transition-state theory on r²SCAN+rVV10 (no better than guessing on published processes) run on Si(100)-(2×1) with H-Si-Si-H dimers versus OH-terminated amorphous SiO₂ (4.1 groups/nm²), initial uptake of (cyclopentadienyl)tris(dimethylamido)hafnium with no inhibitor, precursor at 10 Pa (remark: this method missed its lab check on sticking probabilities; first steps on ideal surfaces, not a film's selectivity; one patch of a glass that a learned potential made; the slab has a lower form; this approach missed its lab check on selectivity) finished: log10 uptake rate ratio (H-terminated Si/SiO₂) at 150 °C = -6.3, log10 uptake rate ratio (H-terminated Si/SiO₂) at 250 °C = -6.3, log10 uptake rate ratio (H-terminated Si/SiO₂) at 350 °C = -6.3